Calculated properties

Formula  Space group  Theory  E_f [eV atom⁻¹]
ZrAuZn2  Fm-3m  DFT (r2SCAN)  -0.32
La4Pd3PtBi4  P-43m  hybrid DFT (HSE06)  -1.24
tetragonal Ti2W2N3  I4/mmm, #139  DFT-PBEsol  -1.15
orthorhombic Ga6AlAsSb6  Imm2, #44  DFT (r2SCAN)  -0.26
NbSe2Br2  P-1  rev-vdW-DF2  -0.91
rhombohedral CdLa2PbO6  R3, #146  DFT (r2SCAN)  -2.40
rhombohedral GaAl6N3P4  R3m, #160  DFT-PBEsol  -0.53
monoclinic Rb2Ra2S2O  Cm, #8  DFT (r2SCAN)  -1.77
rhombohedral CaLi4P2  R-3m, #166  DFT-PBEsol  -0.86
tetragonal K2Ti2F4BrCl3  I4mm, #107  DFT-PBEsol  -2.51
rhombohedral SrSb2SnO6  R3, #146  MACE-MPA-0 (machine-learned potential)  -1.83
tetragonal CdSnS2  P4/mmm, #123  DFT (r2SCAN)  -0.55